DFT results

formula	space group	functional	reflectance (450 nm) [%]	reflectance (550 nm) [%]	reflectance (633 nm) [%]	reflectance (650 nm) [%]
tetragonal Sr2La4Sb3O2	I4/mmm, #139	r2SCAN+rVV10	36	28	22	23
tetragonal PtAu2Zn	P4/mmm, #123	r2SCAN meta-GGA	59	63	59	59
Pd6Au5As	Immm	r2SCAN meta-GGA	52	58	62	62
monoclinic Ti2Ta3Si4	P2_1/c, #14	r2SCAN meta-GGA	47	49	52	53
tetragonal BaCa2MgPt	P4/mmm, #123	r2SCAN meta-GGA	44	48	55	56
tetragonal CrFeCo2	P4/mmm, #123	r2SCAN meta-GGA	69	66	63	63
monoclinic Y8P4S3	C2/m, #12	r2SCAN meta-GGA	24	18	27	31
orthorhombic La3Se2S	Immm, #71	r2SCAN+rVV10	20	19	47	54
monoclinic Cu3Si	C2/m, #12	r2SCAN meta-GGA	64	63	64	64
hexagonal Ta4Cu3	P6/mmm, #191	r2SCAN meta-GGA	59	53	53	54
Zr6AgAl	I4/mmm	r2SCAN meta-GGA	52	55	61	61
MgZrIn2	P4/mmm	r2SCAN meta-GGA	55	53	53	53
monoclinic Hf6RhIr5	C2/m, #12	r2SCAN meta-GGA	44	52	52	52
orthorhombic PtAuIn	Pmc2_1, #26	r2SCAN meta-GGA	38	51	59	61
Ga2BiAs	R3m	r2SCAN+rVV10	41	40	41	42
tetragonal VB	I4_1/amd, #141	r2SCAN meta-GGA	52	53	53	53
tetragonal La2YAlC	P4/mmm, #123	r2SCAN meta-GGA	46	53	51	50
rhombohedral Sn2TeS	R-3m, #166	r2SCAN+rVV10	66	69	67	66
orthorhombic Pd2Ge3	Pnma, #62	r2SCAN meta-GGA	58	59	59	58
TiVH4	P4/mmm	r2SCAN meta-GGA	45	51	54	54
Fe2Si3	P-3m1	r2SCAN meta-GGA	36	36	42	43
rhombohedral YPd4CuIn2	R-3m, #166	r2SCAN meta-GGA	40	49	61	63
monoclinic Zr6CO2N3	C2/m, #12	r2SCAN meta-GGA	64	75	80	80
tetragonal Y2Au2In	P4/mbm, #127	r2SCAN meta-GGA	47	45	64	66
tetragonal TiNb2Al2	P4/mbm, #127	r2SCAN meta-GGA	47	46	47	47
SrMgPt	P-62m	r2SCAN meta-GGA	43	65	64	64
orthorhombic Mg2Pd5Te	Pbam, #55	r2SCAN meta-GGA	53	60	60	60
tetragonal SrSc4Au5	P4/mmm, #123	r2SCAN meta-GGA	33	34	48	50
monoclinic PtSnP	P2_1/c, #14	r2SCAN meta-GGA	52	50	48	48
cubic La4AuGa12	Im-3m, #229	r2SCAN meta-GGA	64	70	69	69
HfNiGe2	P4/nmm	r2SCAN meta-GGA	49	56	58	59
monoclinic Ca2InGa2	C2/m, #12	r2SCAN meta-GGA	57	55	56	57